Calculated properties

[HSE06] cubic Ti₃Ga [Pm3̄m], (111) face, t_film = 6.9 Å (remark: doubtful: it includes the strain energy of another functional's geometry): surface energy γ = 2.12 J/m2